compound, space group, functional, colour CIELAB (L*), colour CIELAB (a*), colour CIELAB (b*), colour CIELAB (C*)
Y4PdIn3, P4/mmm, r2SCAN meta-GGA, 78, -2, -2, 3